Calculated properties

Crystal	Space group	Theory	Remark	Result
LaYCo2Ru2	P-4m2	PBEsol	the magnetic order is undecided	maximum magnetic moment on an individual atom 1.11 μB; saturation magnetisation μ_0M_s 0.00 T; abs((N_↑ − N_↓)/(N_↑ + N_↓)) at EF 0.00 %; energy advantage of parallel spin alignment over the best alternative arrangement -2 meV per magnetic atom
orthorhombic SrInRuO5	Pbam, No. 55	r2SCAN	-	maximum magnetic moment on an individual atom 1.53 μB; saturation magnetisation μ_0M_s 0.00 T; energy advantage of parallel spin alignment over the best alternative arrangement -12 meV per magnetic atom
Tl2NiGeO5	P-1	r²SCAN+U	-	maximum magnetic moment on an individual atom 1.67 μB
triclinic IrN2O7	P1, No. 1	r²SCAN+rVV10	the magnetic order is undecided	maximum magnetic moment on an individual atom 0.58 μB; saturation magnetisation μ_0M_s 0.06 T; abs((N_↑ − N_↓)/(N_↑ + N_↓)) at EF 1 %; energy advantage of parallel spin alignment over the best alternative arrangement -1 meV per magnetic atom
tetragonal Mn2CoIr	P4/mmm, No. 123	r2SCAN	the magnetic order is undecided	maximum magnetic moment on an individual atom 3.65 μB; saturation magnetisation μ_0M_s 0.36 T; abs((N_↑ − N_↓)/(N_↑ + N_↓)) at EF 44 %; energy advantage of parallel spin alignment over the best alternative arrangement -42 meV per magnetic atom
trigonal Cr2Ru3Al	P-3m1, No. 164	PBEsol	-	maximum magnetic moment on an individual atom 1.42 μB; saturation magnetisation μ_0M_s 0.00 T; abs((N_↑ − N_↓)/(N_↑ + N_↓)) at EF 0.00 %; energy advantage of parallel spin alignment over the best alternative arrangement -9 meV per magnetic atom
tetragonal ZrCoPd2	P4/mmm, No. 123	r2SCAN	the magnetic order is undecided	maximum magnetic moment on an individual atom 1.32 μB; saturation magnetisation μ_0M_s 0.15 T; abs((N_↑ − N_↓)/(N_↑ + N_↓)) at EF 85 %; energy advantage of parallel spin alignment over the best alternative arrangement 2 meV per magnetic atom
tetragonal Mn4SiO10	P-42_1m, No. 113	r²SCAN+U	-	maximum magnetic moment on an individual atom 2.52 μB; saturation magnetisation μ_0M_s 0.00 T; energy advantage of parallel spin alignment over the best alternative arrangement -31 meV per magnetic atom